First-principles data

We ran r²SCAN+U+rVV10 on orthorhombic cesium tetrachlorochromate(II) (Cs2CrCl4) (Cmce, no. 64) and found that its electron mass (along c) is 1.4 m_e, its electron mass (along b) is 1.4 m_e and its electron mass (along a) is 7.6 m_e.

We ran r²SCAN+rVV10 on monoclinic RbLiZrSe3 (P2_1/m, no. 11) and found that its electron mass (along b) is 0.35 m_e and its electron mass (along a) is 2.7 m_e.

When trigonal MgHgUI6 (P312, no. 149) is calculated with r²SCAN+rVV10, the electron mass (in the ab plane) is 8.0 m_e and the electron mass (along c) is 8.7 m_e.

We ran r²SCAN+rVV10 on monoclinic K3U2VTe6 (C2/m, no. 12) and found that its electron mass (along b) is 2.0 m_e and its electron mass (at 3° from a) is 7.6 m_e.